DFT results

Within HSE06 ΔSCF on r2SCAN+rVV10 geometries, a surface N atom (bonded to 3 Si; 0.4 Å below the adsorbate-free surface's top heavy atom) beside reacted CHF3 (split into CHF (on N) and 2 × F (on Si)) on bare β-Si3N4(0001) (coverage 0.67 per nm²) (remark: its lab check passed, but had no case like this; the surface is metastable, as it has a lower form; other products may be lower) is found to have a N 1s core-level binding energy (CLBE, from the surface's pre-adsorption vacuum level, aligned to one measured peak) of 403.49 eV and a ΔE$_B$(N 1s) relative to the substrate line of 0.83 eV.
An N atom (bonded to 2 C and Ge; N-C 1.47 to 1.48 Å, N-Ge 1.89 Å) of intact adsorbed Ge(NMe2)4 on bare (111)-oriented copper surface (at a coverage of 1.14/nm²) was studied in PBEsol ΔSCF on r2SCAN+rVV10 geometries (remark: its lab check passed, but had no case like this; the hole is probably overscreened in this small cell), where its E$_B$(N 1s) (E$_F$ = 0, calibrated to one experimental line) equals 399.35 eV.
An N atom (bonded to 2 C and Zr) of intact adsorbed ZrCp(NMe2)3 on amorphous Al2O3 with 7.2 OH per nm² (coverage 0.45 per nm²) was studied in PBEsol ΔSCF on r2SCAN+rVV10 geometries (remark: its lab check passed, but had no case like this; one small patch, and a learned potential made the glass; the surface is metastable, as it has a lower form; at best metastable, as a reacted form is lower; a bond of the surface opens), where its N 1s core-level binding energy (CLBE, from the surface's pre-adsorption vacuum level, aligned to one measured peak) equals 403.65 eV.